Calculated properties

When a (112̄0)-oriented rhombohedral ordered Sn₀.₅Ge₀.₂₅Si₀.₂₅ surface (R3m) (H-terminated 8.6 Å slab) is calculated with DFT-PBE, the EA is 3.57 eV.